First-principles data

formula & system & method & remark & nuclear quadrupole coupling constant C_Q of ¹⁷O [MHz] \\
\hline
amorphous indium gallium oxide with an atomic In:Ga ratio of 1:5 & O atom (bonded to 3 Ga; 3.51 Å from the defect) at interstitial H (charge -1; as a hydroxyl; nearest metals Ga at 2.3 Å, Ga at 2.8 Å, Ga at 2.8 Å, Ga at 2.8 Å and Ga at 3.2 Å) & LAK on r²SCAN geometries & such values missed their lab check; a learned potential made the glass; the structure isn't a minimum in HSE06; metals trap two of the electrons, and in HSE06 such forms are almost never as stable as charge +1 & 4.04 \\